First-principles data

Y3GaN (Pm-3m) / SCAN / formation energy -1.14 eV per atom
ScY2AlN4 (P2/m, #10) / r2SCAN / volume 12.3 Å³ per atom